Calculated properties

amorphous SiO2 with 4.1 OH per nm², HfCl4 adsorbed on a full inhibitor layer of (tert-butyl)(dimethylamino)dimethylsilane (bound by SiMe2(tBu)(NMe2) + H* → SiC6H15* + C2H7N; 2.1 per nm²), 1.45 nm² cell
functional: transition-state theory on ωB97M-V//r²SCAN+rVV10
remark: not checked against measurements; one patch of a glass that a learned potential made; the slab has a lower form; with estimated vibrations
Arrhenius parameter E_a of molecular desorption at 250 °C: 0.97 eV
log10[k_des,mol (s⁻¹)] at 150 °C: 6.2
log10[k_des,mol (s⁻¹)] at 250 °C: 8.4
log10[k_des,mol (s⁻¹)] at 350 °C: 9.9

amorphous HfO₂ surface with an OH density of 6.7 nm⁻², tris(cyclopentadienyl)lanthanum adsorbed on a full inhibitor layer of butanethiol (bound by BuSH + OH* → C4H9S* + H2O; 3.3 per nm²), 1.19 nm² cell
functional: transition-state theory on HSE06-D3(BJ)//r²SCAN+rVV10
remark: not checked against measurements; one patch of a glass that a learned potential made; with estimated vibrations
Arrhenius parameter E_a of molecular desorption at 250 °C: 1.21 eV
log10[k_des,mol (s⁻¹)] at 150 °C: 4.7
log10[k_des,mol (s⁻¹)] at 250 °C: 7.5
log10[k_des,mol (s⁻¹)] at 350 °C: 9.4

amorphous MoO3 with 4.1 OH per nm² (a model of molybdenum's native oxide), HfCl4 adsorbed on a full inhibitor layer of pyridine (bound by pyridine → C5H4N* + H*; 2.0 per nm²), less one molecule per cell,, 1.46 nm² cell
functional: transition-state theory on r²SCAN+rVV10
remark: not checked against measurements; a better pose may have been missed; one patch of a glass that a learned potential made; with estimated vibrations
Arrhenius parameter E_a of molecular desorption at 250 °C: 1.77 eV
log10(ν_des / s⁻¹) for desorption of the intact molecule at 250 °C: 18.3
log10[k_des,mol (s⁻¹)] at 150 °C: -2.9
log10[k_des,mol (s⁻¹)] at 250 °C: 1.2
log10[k_des,mol (s⁻¹)] at 350 °C: 3.9

bare Ru(0001), HfCl4 adsorbed on a full inhibitor layer of imidazole (bound by imidazole → C3H3N2* + ½ H2; 4.4 per nm²), 1.57 nm² cell
functional: transition-state theory on rev-vdW-DF2//r²SCAN+rVV10
remark: not checked against measurements; with estimated vibrations
Arrhenius parameter E_a of molecular desorption at 250 °C: 1.30 eV
log10[k_des,mol (s⁻¹)] at 150 °C: 1.5
log10[k_des,mol (s⁻¹)] at 250 °C: 4.4
log10[k_des,mol (s⁻¹)] at 350 °C: 6.4

amorphous WO3 with 4.1 OH per nm² (a model of tungsten's native oxide), carrying the product of O-H* + Ru(dmbd)(CO)3 → O-Ru(CO)3(dmbd·H)*, H2 adsorbed, 1.46 nm² cell
functional: transition-state theory on optB88-vdW//r²SCAN+rVV10
remark: not checked against measurements; one patch of a glass that a learned potential made
Arrhenius parameter E_a of molecular desorption at 250 °C: 0.06 eV
log10[k_des,mol (s⁻¹)] at 150 °C: 12.4
log10[k_des,mol (s⁻¹)] at 250 °C: 12.5
log10[k_des,mol (s⁻¹)] at 350 °C: 12.6
log10[k_des,mol (s⁻¹)] at 450 °C: 12.7

clean (111) surface of iridium, MoO2Cl2 adsorbed on a full inhibitor layer of aniline (bound by aniline → aniline*; 1.3 per nm²), 1.59 nm² cell
functional: transition-state theory on rev-vdW-DF2//r²SCAN+rVV10
remark: not checked against measurements; with estimated vibrations
Arrhenius parameter E_a of molecular desorption at 400 °C: 2.22 eV
log10[k_des,mol (s⁻¹)] at 250 °C: -3.5
log10[k_des,mol (s⁻¹)] at 400 °C: 1.3
log10[k_des,mol (s⁻¹)] at 550 °C: 4.3

clean (110) surface of tungsten, tris(tert-butoxy)(hydroxy)silane adsorbed on a full inhibitor layer of (dimethylamino)trimethylsilane (bound by SiMe3(NMe2) → SiC5H14N* + ½ H2; 2.0 per nm²), less one molecule per cell,, 1.48 nm² cell
functional: transition-state theory on r²SCAN+rVV10
remark: not checked against measurements; with estimated vibrations
Arrhenius parameter E_a of molecular desorption at 250 °C: 1.31 eV
log10(ν_des / s⁻¹) for desorption of the intact molecule at 250 °C: 19.7
log10[k_des,mol (s⁻¹)] at 150 °C: 4.1
log10[k_des,mol (s⁻¹)] at 250 °C: 7.1
log10[k_des,mol (s⁻¹)] at 350 °C: 9.1

Mo(110)-(2×1)-O (0.5 ML, threefold hollow sites), tricarbonyl(trimethylenemethane)ruthenium adsorbed on a full inhibitor layer of (dimethylamino)trimethylsilane (bound by SiMe3(NMe2) → SiC3H9* + C2H6N*; 1.1 per nm²), 1.82 nm² cell
functional: transition-state theory on optB88-vdW//r²SCAN+rVV10
remark: not checked against measurements; with estimated vibrations
Arrhenius parameter E_a of molecular desorption at 250 °C: 0.68 eV
log10[k_des,mol (s⁻¹)] at 150 °C: 9.4
log10[k_des,mol (s⁻¹)] at 250 °C: 11.0
log10[k_des,mol (s⁻¹)] at 350 °C: 12.0

clean (110) surface of copper, RuO4 adsorbed, 1.08 nm² cell
functional: transition-state theory on rev-vdW-DF2//r²SCAN+rVV10
remark: this method missed its lab check on desorption
Arrhenius parameter E_a of molecular desorption at 250 °C: 3.29 eV
log10[k_des,mol (s⁻¹)] at 150 °C: -21.9
log10[k_des,mol (s⁻¹)] at 250 °C: -14.4
log10[k_des,mol (s⁻¹)] at 350 °C: -9.3
log10[k_des,mol (s⁻¹)] at 450 °C: -5.7

native-oxide model for ruthenium consisting of a disordered RuO₂ layer on Ru(0001) with 3.8 OH per square nanometre, tricarbonyl(1,3-cyclohexadiene)ruthenium adsorbed, 1.57 nm² cell
functional: transition-state theory on rev-vdW-DF2//r²SCAN+rVV10
remark: not checked against measurements; a lower, reacted state exists; its electronic state is in doubt; one patch of a glass that a learned potential made
Arrhenius parameter E_a of molecular desorption at 250 °C: 0.69 eV
log10[k_des,mol (s⁻¹)] at 150 °C: 9.6
log10[k_des,mol (s⁻¹)] at 250 °C: 11.2
log10[k_des,mol (s⁻¹)] at 350 °C: 12.3
log10[k_des,mol (s⁻¹)] at 450 °C: 13.0

distorted cubic TaN(100), bare, H2O adsorbed on a full inhibitor layer of butylphosphonic acid (bound by BuPO3H2 → PC4H10O3* + ½ H2; 5.2 per nm²), 1.54 nm² cell
functional: transition-state theory on r²SCAN+rVV10
remark: this method missed its lab check on layers' densities and losses; the ideal slab's distortion is peculiar to this cell; the reference surface relaxed to a lower form
Arrhenius parameter E_a of molecular desorption at 250 °C: 0.04 eV
log10(ν_des / s⁻¹) for desorption of the intact molecule at 250 °C: 12.9
log10[k_des,mol (s⁻¹)] at 150 °C: 12.4
log10[k_des,mol (s⁻¹)] at 250 °C: 12.5
log10[k_des,mol (s⁻¹)] at 350 °C: 12.5
log10[k_des,mol (s⁻¹)] at 450 °C: 12.5

bare TiN(100), Co(CO)3(NO) adsorbed on a full inhibitor layer of aniline (bound by aniline → C6H6N* + ½ H2; 4.5 per nm²), less one molecule per cell,, 1.78 nm² cell
functional: transition-state theory on r²SCAN+rVV10
remark: not checked against measurements; it binds more strongly between the inhibitors; rates may be too high at low temperature; with estimated vibrations
Arrhenius parameter E_a of molecular desorption at 250 °C: 0.42 eV
log10(ν_des / s⁻¹) for desorption of the intact molecule at 250 °C: 16.8
log10[k_des,mol (s⁻¹)] at 150 °C: 11.7
log10[k_des,mol (s⁻¹)] at 250 °C: 12.7

Cu2O(100) with 5.6 bridging OH per nm² (a model of copper's native oxide), carrying the product of O-H* + MoOCl4 → O-MoOCl3* + HCl, H2 adsorbed, 1.43 nm² cell
functional: transition-state theory on rev-vdW-DF2//r²SCAN+rVV10
remark: not checked against measurements; the precursor's own reaction is doubtful
Arrhenius parameter E_a of molecular desorption at 250 °C: 0.01 eV
log10[k_des,mol (s⁻¹)] at 150 °C: 12.3
log10[k_des,mol (s⁻¹)] at 250 °C: 12.3
log10[k_des,mol (s⁻¹)] at 350 °C: 12.3
log10[k_des,mol (s⁻¹)] at 450 °C: 12.3

clean (0001) surface of cobalt, (1-ethyl-1,4-cyclohexadiene)(ethylbenzene)ruthenium adsorbed, 1.47 nm² cell
functional: transition-state theory on optB88-vdW//r²SCAN+rVV10
remark: not checked against measurements; the adsorbed molecule has a nearly broken bond
Arrhenius parameter E_a of molecular desorption at 250 °C: 1.93 eV
log10[k_des,mol (s⁻¹)] at 150 °C: -4.6
log10[k_des,mol (s⁻¹)] at 250 °C: -0.2
log10[k_des,mol (s⁻¹)] at 350 °C: 2.8
log10[k_des,mol (s⁻¹)] at 450 °C: 4.9

(0001) surface of wurtzite CoO bearing 5.7 bridging OH groups per square nanometre, representing cobalt native oxide, Mo(C6H6)2 adsorbed, 1.40 nm² cell
functional: transition-state theory on HSE06-D3(BJ)//r²SCAN+rVV10
remark: not checked against measurements; a structure isn't fully relaxed
Arrhenius parameter E_a of molecular desorption at 250 °C: 0.67 eV
log10[k_des,mol (s⁻¹)] at 150 °C: 8.5
log10[k_des,mol (s⁻¹)] at 250 °C: 10.1
log10[k_des,mol (s⁻¹)] at 350 °C: 11.1
log10[k_des,mol (s⁻¹)] at 450 °C: 11.8

4H-SiC(0001) surface with one OH group bonded to each topmost Si, tetrakis(ethylmethylamido)hafnium adsorbed, 1.80 nm² cell
functional: transition-state theory on optB88-vdW//r²SCAN+rVV10
remark: not checked against measurements; on the hexagonally stacked one of this polytype's two terraces
Arrhenius parameter E_a of molecular desorption at 250 °C: 0.93 eV
log10[k_des,mol (s⁻¹)] at 150 °C: 8.6
log10[k_des,mol (s⁻¹)] at 250 °C: 10.8
log10[k_des,mol (s⁻¹)] at 350 °C: 12.2
log10[k_des,mol (s⁻¹)] at 450 °C: 13.2

bare WC(0001), ending in W, tricarbonyl(trimethylenemethane)ruthenium adsorbed on a full inhibitor layer of aniline (bound by aniline → C6H6N* + ½ H2; 3.4 per nm²), less one molecule per cell,, 0.88 nm² cell
functional: transition-state theory on optB88-vdW//r²SCAN+rVV10
remark: not checked against measurements; the layer has a lower form; with estimated vibrations
Arrhenius parameter E_a of molecular desorption at 250 °C: 1.88 eV
log10[k_des,mol (s⁻¹)] at 150 °C: -2.2
log10[k_des,mol (s⁻¹)] at 250 °C: 2.1
log10[k_des,mol (s⁻¹)] at 350 °C: 5.0

hydroxylated ZrO₂(-111) in the monoclinic phase, with 4.5 bridging OH/nm², tricarbonyl(trimethylenemethane)ruthenium adsorbed on a full inhibitor layer of ethanol (bound by EtOH + OH* → C2H5O* + H2O; 4.5 per nm²), less one molecule per cell,, 1.33 nm² cell
functional: transition-state theory on r²SCAN+rVV10
remark: not checked against measurements; with estimated vibrations
Arrhenius parameter E_a of molecular desorption at 250 °C: 0.83 eV
log10(ν_des / s⁻¹) for desorption of the intact molecule at 250 °C: 17.4
log10[k_des,mol (s⁻¹)] at 150 °C: 7.5
log10[k_des,mol (s⁻¹)] at 250 °C: 9.4
log10[k_des,mol (s⁻¹)] at 350 °C: 10.7

amorphous Al₂O₃ surface with an OH density of 7.2 nm⁻², tris(acetylacetonato)ruthenium adsorbed, 2.22 nm² cell
functional: transition-state theory on optB88-vdW//r²SCAN+rVV10
remark: not checked against measurements; a lower, reacted state exists; one patch of a glass that a learned potential made; the slab has a lower form
Arrhenius parameter E_a of molecular desorption at 250 °C: 1.71 eV
log10[k_des,mol (s⁻¹)] at 150 °C: 1.1
log10[k_des,mol (s⁻¹)] at 250 °C: 5.1
log10[k_des,mol (s⁻¹)] at 350 °C: 7.7
log10[k_des,mol (s⁻¹)] at 450 °C: 9.6

amorphous Si₂N₂O surface model with NH₂, OH and NH groups at respective areal densities of 1.7, 3.4 and 3.4 nm⁻², methoxo(methyl)bis(methylcyclopentadienyl)hafnium adsorbed, 1.18 nm² cell
functional: transition-state theory on rev-vdW-DF2//r²SCAN+rVV10
remark: not checked against measurements; one patch of a glass that a learned potential made; the slab has a lower form
Arrhenius parameter E_a of molecular desorption at 250 °C: 0.93 eV
log10[k_des,mol (s⁻¹)] at 150 °C: 7.8
log10[k_des,mol (s⁻¹)] at 250 °C: 9.9
log10[k_des,mol (s⁻¹)] at 350 °C: 11.3
log10[k_des,mol (s⁻¹)] at 450 °C: 12.3

non-crystalline Si₃N₄ with areal densities of 4.3 F and 4.3 NH per square nanometre, tetrakis(ethylmethylamido)hafnium adsorbed, 1.16 nm² cell
functional: transition-state theory on ωB97M-V//r²SCAN+rVV10
remark: not checked against measurements; crowded by its periodic images; one patch of a glass that a learned potential made; the slab has a lower form
Arrhenius parameter E_a of molecular desorption at 250 °C: 1.34 eV
log10[k_des,mol (s⁻¹)] at 150 °C: 5.6
log10[k_des,mol (s⁻¹)] at 250 °C: 8.6
log10[k_des,mol (s⁻¹)] at 350 °C: 10.7
log10[k_des,mol (s⁻¹)] at 450 °C: 12.1

clean (110) surface of NiAl, bis(ethylcyclopentadienyl)ruthenium adsorbed on a full inhibitor layer of aniline (bound by aniline → C6H6N* + ½ H2; 4.3 per nm²), 0.92 nm² cell
functional: transition-state theory on r²SCAN+rVV10
remark: not checked against measurements; with estimated vibrations
Arrhenius parameter E_a of molecular desorption at 250 °C: 0.64 eV
log10(ν_des / s⁻¹) for desorption of the intact molecule at 250 °C: 18.2
log10[k_des,mol (s⁻¹)] at 150 °C: 10.6
log10[k_des,mol (s⁻¹)] at 250 °C: 12.1
log10[k_des,mol (s⁻¹)] at 350 °C: 13.0

silicon (100)-(2×1) surface in which every dimer carries one NH₂ group and one hydrogen atom (NH₂ always on the same side of the row), bis(ethylcyclopentadienyl)ruthenium adsorbed on a full inhibitor layer of butanethiol (bound by BuSH + NH2* → C4H9S* + NH3; 3.4 per nm²), less one molecule per cell,, 1.18 nm² cell
functional: transition-state theory on rev-vdW-DF2//r²SCAN+rVV10
remark: not checked against measurements; crowded by its periodic images; with estimated vibrations
Arrhenius parameter E_a of molecular desorption at 250 °C: 0.95 eV
log10[k_des,mol (s⁻¹)] at 150 °C: 6.9
log10[k_des,mol (s⁻¹)] at 250 °C: 9.1
log10[k_des,mol (s⁻¹)] at 350 °C: 10.6